DFT results

[r²SCAN shifted to the HSE06 gap] BaLaZrN3 in P21/m: b-axis refractive index at 589 nm = 3.05, refractive index n for 589 nm light polarised at 18° to the c axis = 3.13, refractive index for 589 nm light polarised at an angle of 30° to the a-axis = 3.30
[r2SCAN] CoIr₅Al₆ intermetallic in Cmmm: minimum Co–Al interatomic distance = 2.53 Å, minimum Ir–Al interatomic distance = 2.54 Å
[r2SCAN] CaRh₂GaGe (calcium rhodium gallium germanide) in P4/nmm: real part of the dielectric function at 633 nm = -6.0, absorptive part ε_2 of the complex permittivity for 633 nm light = 16
[r2SCAN] Rh₂Pt₂Cu intermetallic in C2/m: free-carrier plasma frequency = 3.95 eV, Fermi velocity v_F (rms) = 2.56 ×10⁵ m/s, figure of merit ρ_0λ = 9.27 ×10⁻¹⁶ Ω m², minimum unscreened plasma frequency = 3.90 eV, highest plasma frequency ω_p in any direction = 4.03 eV, electrical resistivity times electron mean free path (ρ·λ) for transport along the best axis = 8.95 ×10⁻¹⁶ Ω m²